cubic In₄Sb₃N [P4̄3m]; HSE06 (remark: doubtful: it includes the strain energy of another functional's geometry); energy of mixing ΔE_mix (reference states: InSb and InN, both in space group F4̄3m) 229.9 meV/atom